## complex of Mo_Te and an adjacent in-plane V_Te in a free-standing 2H-phase MoTe2 monolayer
HSE06 results
remark: the same atoms are lower as another defect; the spin is unsure; may be a broken-symmetry spin state; such sites, shapes and spins missed their lab check
total spin magnetisation (q = +2): 0.0 Bohr magnetons
total spin magnetisation (q = 0): 0.0 Bohr magnetons
total spin magnetisation (q = -1): 1 Bohr magnetons
total spin magnetisation (q = -2): 2 Bohr magnetons

## Si dangling bond (backed by three O) with P in place of the Si near the interface of SiO2 on Si(001), a-SiO2 side of interface 1, d = 3.1 Å
HSE06 results
remark: one site in one model
total spin moment in charge state 0: 0.00 Bohr magnetons
distance from the P atom to its nearest bonded neighbor, O, in the 0 charge state: 1.612 angstrom
IAO charge on the phosphorus atom (q = 0): 1.32 e

## near-interfacial V_O defect with one Cl atom added, a-Al2O3 on a-InGaZnO4, a-InGaZnO4 side of interface 1, d = 6.4 Å
HSE06 results
remark: one site in one model
total spin moment in charge state +3: 0.00 Bohr magnetons
distance from the Cl atom to its nearest bonded neighbor, O, in the +3 charge state: 1.656 angstrom
IAO charge on the chlorine atom (q = +3): 0.31 e

## C interstitial near SiO2 on polar-face 4H-SiC, 0.7 Å into the 4H-SiC from interface 2, the C face, (000-1), of 4H-SiC against SiO2, bonded to 1 C + 3 Si at charge +2, bonded to 1 C + 1 H + 2 Si at charge -2
HSE06 results
remark: one site in one model; the defect moves or rebonds away from this site; its depth differs with its charge
total spin moment in charge state -1: 1 Bohr magnetons
distance from the C atom to its nearest bonded neighbor, H, in the -1 charge state: 1.076 angstrom
IAO charge on the carbon atom (q = -1): -0.52 e
highest Hirshfeld atomic spin density, on C, q = -1: 0.52 Bohr magnetons